First-principles data

β-Si3N4(0001) with 6.0 NH2 and 6.0 NH per nm², Cl atom (in Cl3H3MoN2; bonded to Mo; one of 3 alike) of the adsorbed product of the step N-MoCl4* + N2H4 → N-MoCl3(NHNH2)* + HCl (earlier: MoCl5 binds at N-H and loses Cl as HCl), coverage 0.67 per nm² / r²SCAN ΔSCF on r²SCAN+rVV10 geometries (remark: not checked against measurements; the product may have lower forms) / core-level Cl 2p3/2 binding-energy shift (relative to Cl bonded to H in gaseous HCl) -5.48 eV / initial-state part of the Cl 2p3/2 shift (relative to Cl bonded to H in gaseous HCl) -2.78 eV / final-state (screening) part of the Cl 2p3/2 shift (relative to Cl bonded to H in gaseous HCl) -2.70 eV
amorphous SiO2 surface at a coverage of 4.1 OH per nm², Cl atom (in AlCl2; bonded to Al) of the adsorbed product of the step O-H* + AlCl3 → O-AlCl2* + HCl, adsorbed at a surface density of 0.69 × 10¹⁴ per cm² / PBEsol ΔSCF on r²SCAN+rVV10 geometries (remark: not checked against measurements; one small patch, and a learned potential made the glass; the surface is metastable, as it has a lower form; the product may have lower forms) / core-level Cl 2p3/2 binding-energy shift (relative to Cl bonded to Al in gaseous AlCl3) -1.73 eV
pristine CoSi2(111) terminated by a complete Si–Co–Si triple layer, Cl atom (in Cl3Ta; bonded to Ta, and to Si of the surface) of reacted TaCl5 (split into Cl3Ta (on Co and Si), Cl (on Si) and Cl (on Co and Si)), adsorbed at a surface density of 0.91 × 10¹⁴ per cm² / PBEsol ΔSCF on r²SCAN+rVV10 geometries (remark: not checked against measurements; other products may be lower) / core-level Cl 2p3/2 binding-energy shift (relative to Cl bonded to Ta in gaseous TaCl5, the mean over its unlike such atoms, after adding the adsorbate-free surface's work function) -2.08 eV
bare a-InGaZnO4, Cl atom (bonded to In, and to In of the surface) of intact adsorbed InCl3, adsorbed at a surface density of 0.86 × 10¹⁴ per cm² / r²SCAN ΔSCF on r²SCAN+rVV10 geometries (remark: not checked against measurements; one small patch, and a learned potential made the glass) / core-level Cl 2p3/2 binding-energy shift (relative to Cl bonded to In in gaseous InCl3) -1.31 eV / initial-state part of the Cl 2p3/2 shift (relative to Cl bonded to In in gaseous InCl3) 0.03 eV / final-state (screening) part of the Cl 2p3/2 shift (relative to Cl bonded to In in gaseous InCl3) -1.34 eV